Simulation summary

r2SCAN gives ferberite (FeWO4) (+2.25% biaxial strain in the (001) plane) (remark: doubtful: two programs disagree under PBEsol) a reflectance at 589 nm of 14.46 %, an extinction coefficient at 589 nm of 0.162 and an extinction coefficient at 193 nm of 1.135.

GLLB-SC gives As2Se3 (space group C2/m, monoclinic) (at 1.5 GPa) (remark: doubtful) a hole mass (harmonic mean over directions) of 0.348 m_e.

HSE06+D3 gives C5H9NO6S (space group P-1, triclinic) (remark: doubtful) a hole mass (harmonic mean over directions) of 8.178 m_e.

r2SCAN gives Ti2RuNiP2 (space group I-42d, tetragonal) a formation energy of -0.93 eV/atom.

PET-OMAD-S (machine-learned potential) predicts that Mg3CdZn2S6 (space group Cm, monoclinic) has a lowest optical phonon at the zone centre (negative if imaginary) of 50.62 cm⁻¹.

SCAN gives VMo2S4 (space group C2/m, monoclinic) a magnetic moment of 0.40 μB/atom.

PET-OMat-S (machine-learned potential) gives CoTa (space group Pm-3m, cubic) (remark: not the ground state) a volume of 14.6 Å³/atom.

r2SCAN predicts that MgZnPI (space group Pmm2, orthorhombic) has a formation energy of -0.68 eV/atom.

r2SCAN predicts that YReNi4 (space group F-43m, cubic) (on the lattice of YMnNi4) has a magnetic moment of 0.68 μB/atom.

GFN1-xTB (tight binding) predicts that SnSi6C3Ge4 (space group R3m, rhombohedral) has a density of states within about 0.4 eV of the Fermi level of 0.101 states/eV per atom.

SevenNet-0 (machine-learned potential) gives Ca2InGaN2 (space group P4mm, tetragonal) (remark: without LO-TO splitting) a highest zone-center phonon of 575 cm-1.

revTPSS gives TiTaCo2Al4 (space group Pmm2, orthorhombic) a density of states within about 0.2 eV of the Fermi level of 0.387 states/eV per atom.

HSEsol predicts that Sb3S4 (space group P63/m) has a calculated band gap of 0.00 eV.

MACE-MPA-0 (machine-learned potential) gives Pr2S2Te (space group I4/mmm, tetragonal) a formation energy of -1.65 eV/atom.

HSE06 predicts that ordered Sn0.3Si0.7 (space group Cm, monoclinic) has a calculated band gap of 0.77 eV.

r2SCAN predicts that antiperovskite La3InO (space group Pm-3m) has a bulk modulus of 70 GPa.

r2SCAN gives ordered CuGa0.2Al0.8 (space group P4/mmm, tetragonal) (remark: doubtful: the k-mesh, or the interpolation on it, may be too coarse) a bulk modulus of 88 GPa.

r2SCAN gives Sn3Si4Ge7 (space group R3m, rhombohedral) (R3m order with 43% unlike pairs) a density of 4.760 g/cm³, a mean distance to the nearest neighbour of 2.448 Å, a lattice constant a of 4.093 Å and a lattice constant c of 70.46 Å.

HSE06 predicts that BaAl2V2O8 (space group P-3) (on the lattice of BaAl2Zr2O8) has a magnetic moment of 0.15 μB/atom.

PET-OMat-S+D3(BJ) (machine-learned potential) gives C4H5BrN2O (space group P-1, triclinic) (at 2 GPa) (remark: without LO-TO splitting) a highest zone-center phonon of 3539 cm-1.

PBEsol predicts that Mg4Sn3GeN8 (space group P1) has a hole mass (harmonic mean over directions) of 0.460 m_e.

PBEsol gives CuBiO2 (space group P2_1/m, monoclinic) (-2.25% biaxial strain in the (001) plane) a longest distance from Bi to its first shell of neighbours of 2.671 Å and a strain normal to the (001) plane of 3.119 %.

PBEsol gives HfZr2Ni4Ge2Si2 (space group Immm, orthorhombic) a lowest optical phonon at the zone centre (negative if imaginary) of 93.42 cm⁻¹.

AM05 predicts that Mg4Ce2PtCu (space group Amm2, orthorhombic) (+3.38% shear strain between [100] and [010]) has a density of states within about 0.2 eV of the Fermi level of 2.814 states/eV per atom, a spin polarisation near the Fermi level of 72.20 % and a largest spin moment on one atom of 0.757 μB.

PET-OMAD-S (machine-learned potential) gives In2Al3N4P (space group I-4m2, tetragonal) a bulk modulus of 144 GPa.

r2SCAN predicts that La4Sc3InO12 (space group P-1, triclinic) has a formation energy of -3.63 eV/atom.

PBEsol predicts that TiNiCo6 (space group I4/mmm, tetragonal) has a calculated band gap of 0.00 eV.

HSE06 predicts that cubic pyrochlore Ca2Ta2O7 (-1.6% uniaxial strain along [111]) has a calculated smallest direct gap of 3.749 eV, a hole mass (harmonic mean over directions) of 1.711 m_e, an energy relative to the unstrained cell of 3.194 meV/atom and a uniaxial stress, positive in tension of -4.715 GPa.

PBEsol predicts that Zn2SnAs3 (space group Cm) (Imm2 order) has a density of states within about 0.4 eV of the Fermi level of 0.384 states/eV per atom and an energy relative to the Cc order of 0.609 meV/atom.

LDA predicts that V7Mo2 (space group C2/m, monoclinic) has a calculated band gap of 0.00 eV.

PET-MAD-S 1.6 (machine-learned potential) gives Y2Au2ZnHg2 (space group P-1, triclinic) (remark: doubtful: a label or description may not fit the structure that was computed) an energy relative to the Cm order of -12.01 meV/atom.

r2SCAN gives La5InSe4 (space group I4/m, tetragonal) (+2% uniaxial strain along [110], other dimensions held) a density of states within about 0.2 eV of the Fermi level of 0.454 states/eV per atom, an energy relative to the unstrained cell of 4.208 meV/atom and a uniaxial stress, positive in tension of 2.231 GPa.